Simulation summary

formula  space group  case  theory  remark  result
corundum (aluminium oxide)  -  W_{Al}, net spin moment: 1 μB for charge -2, 0 μB for charge -3  DD-r2SCAN  one charge is never the lowest (negative U); a lower state was found; such values missed their lab check  vertical absorption energy for exciting an electron from the defect at charge -3 to the conduction band 3.25 eV; E_em for hole capture at q = -3 (vertical, if radiative) 6.90 eV
wurtzite GaN  P63mc  interstitial Ta, net spin 1 μB at charge +2 and 0 μB at charge +1, in a metastable form at charge +1  r2SCAN  the same atoms are lower as another defect; one charge would lose its carrier to a band; such energies were too low in their lab check  vertical absorption energy for exciting an electron from the defect at charge +1 to the conduction band 0.34 eV; E_em for hole capture at q = +1 (vertical, if radiative) 2.03 eV
m-hafnium dioxide  -  nearest-neighbor N_{O}–V_{O} pair, on O bonded to 4 Hf at 2.20 Å on average and O bonded to 3 Hf at 2.08 Å on average, magnetization 1 μB per cell at charge +2 and 0 μB per cell at charge +1, not the lowest-energy form at charge +2  HSE06  one charge is never the lowest (negative U); the host also self-traps holes; such energies were too low in their lab check  vertical photoionization energy for hole emission from charge state +2 2.11 eV
cubic yttrium(III) oxide  -  Sn_{Y}, on Y bonded to 6 O at 2.28 Å on average, magnetization 1 μB per cell at charge -2 and 0 μB per cell at charge -3  HISS  one charge is never the lowest (negative U); such values missed their lab check  vertical absorption energy for exciting an electron from the defect at charge -3 to the conduction band 1.38 eV
4H-carborundum  -  nearest-neighbor S_{C}–C_{i} pair, C(h) site, total magnetization 0 μ_B (q = 0) and 1 μ_B (q = -1)  r2SCAN  it has rearranged away from the named sites; such energies were too low in their lab check  vertical absorption energy for exciting an electron from the defect at charge -1 to the conduction band 0.57 eV; E_em for hole capture at q = -1 (vertical, if radiative) 2.04 eV
baddeleyite (zirconium oxide)  -  Au_{Zr}, net spin moment: 0 μB for charge +1, 1 μB for charge 0  DD-r2SCAN  one charge is never the lowest (negative U); the host also self-traps holes; such values missed their lab check  vertical photoionization energy for hole emission from charge state +1 4.68 eV
beta-trisilicon tetranitride  -  nearest-neighbor O_{N}–H_{i} pair, N site with Si coordination number 3 and average bond distance 1.74 Å, supercell moment 0 μB for charge -2, 1 μB for charge -3, metastable atomic arrangement for charge -2  DD-r2SCAN  it has rearranged away from the named sites; one charge is never the lowest (negative U); the pair isn't bound at some charges; such values missed their lab check  vertical absorption energy for exciting an electron from the defect at charge -3 to the conduction band 2.18 eV; E_em for hole capture at q = -3 (vertical, if radiative) 4.77 eV